We ran rev-vdW-DF2 on Ge_{In} (site 3 of 5) in monoclinic In5Ga2As2Sb5 in Cm (1 in every 15 substituted) (remark: doubtful: it includes the strain energy of another functional's geometry) and found that its ΔE_sub is 0.6 eV. When Sb substituting for As in SrRh2As2 in I4/mmm (1 in 10) is calculated with r²SCAN, the ΔE_sub is 0.5 eV. When Ni substituting for Ru in BaLaRu2Ge2 in P4mm (1 in 8) is calculated with r²SCAN, the ΔE_sub is 0.3 eV. We ran SevenNet-0 (machine-learned potential) on vanadium substituting for titanium (site 1 of 3) in trigonal TaTi5C4Si2 in P-3m1 (1 in every 20 substituted) and found that its ΔE_sub is 0.4 eV. We ran r2SCAN+SOC on vanadium substituting for niobium in hexagonal NbMoRuC in P-6m2 (1 in every 8 substituted) (remark: doubtful: it includes the strain energy of another functional's geometry) and found that its ΔE_sub is -0.2 eV. When As_{Se} in orthorhombic Pb4SSe2Te in Cmmm (1 in every 8 substituted) is calculated with HSE06 (remark: doubtful: it includes the strain energy of another functional's geometry), the ΔE_sub is 1.9 eV. We ran PBEsol on Tl_{Cd} in orthorhombic CdSnO3 in Pnma (1 in every 8 substituted) and found that its ΔE_sub is 1.5 eV. When In substituting for Zn (next to 12 Zn) in TaZn7 in Fm-3m (1 in 28) is calculated with r2SCAN+SOC, the ΔE_sub is 0.3 eV. We ran r2SCAN+rVV10 on Li_{Al} in Nb2AlC MAX phase in P63/mmc (1 in every 8 substituted) (remark: doubtful) and found that its ΔE_sub is 1.8 eV. When Sb_{S} in chalcopyrite CuGaS2 in I-42d (1 in every 16 substituted) is calculated with r²SCAN, the ΔE_sub is 2.4 eV. When Br_{Se} (site 5 of 5) in trigonal Zr2Sn3S5Se5 in P3m1 (1 in every 15 substituted) is calculated with r2SCAN+D3(BJ), the ΔE_sub is -0.3 eV. We ran PBEsol on In_{Sn} in orthorhombic Ca2SnO4 in Imma (1 in every 4 substituted) and found that its ΔE_sub is 2.5 eV. We ran MACE-MPA-0 (machine-learned potential) on Pd substituting for Ni in Y2NiAl4Si2 in C2/m (1 in 4) and found that its ΔE_sub is -0.5 eV. When Sc substituting for Fe in rhombohedral BiFeO3 in R3c (1 in 8) is calculated with PBEsol, the ΔE_sub is -5.4 eV. When Cl_{Br} (site 2 of 2) in rhombohedral RbK2SbBr6 in R3 (1 in every 18 substituted) is calculated with HSE06, the ΔE_sub is -0.3 eV. When In_{Ge} in monoclinic Li2ZnGeS4 in Pc (1 in every 4 substituted) is calculated with r²SCAN, the ΔE_sub is 1.0 eV.